First-principles data

## Sn$_7$C in Pmm2, +1.5% strain applied along the [001] axis
SevenNet-l3i5 (machine-learned potential) results
ΔE vs. the undeformed cell: 0.516 meV/atom
uniaxial stress σ (positive in tension): 0.370 GPa

## SiC in P$\bar{6}$m2
GFN1-xTB (tight binding) results
calculated electronic band gap: 0.0 eV
experimental value: SiC (4H, P63mc): band gap 3.27 eV

## Cd$_3$Zn$_2$Se$_3$STe in Cm, +2% strain along [010], no Poisson relaxation
DFT (PBEsol) results
remark: without LO-TO splitting
highest optical phonon frequency at Γ: 292 cm^-1

## BeHgZn3S5 in R3m, no. 160
DD-r²SCANH+SOC results
calculated direct gap E$_g$,dir: 2.398 eV

## Pb$_4$STe$_3$ in C2/m, -0.75% strain applied along the [010] axis
DFT (PBEsol) results
lowest optical phonon frequency at Γ (imaginary shown as negative): 37.31 cm^-1

## Co$_2$AlSi$_2$ in P$\bar{3}$m1, (10$\bar{1}$0)-plane biaxial strain: -0.75%
DFT (PBEsol) results
lowest optical phonon frequency at Γ (imaginary shown as negative): 214.8 cm^-1

## CaIn$_2$Zn$_2$ in Fmmm
DFT (LDA) results
atomic volume: 21 A^3/atom

## Al$_2$GeSe in I$\bar{4}$2d, +3% (001) biaxial strain, out-of-plane dimension fixed
DFT (r2SCAN) results
average distance from each atom to its closest neighbor: 2.505 Å
shortest bond length from Se to its first coordination sphere: 2.608 Å
longest Se–X distance (X = first-shell neighbor): 2.608 Å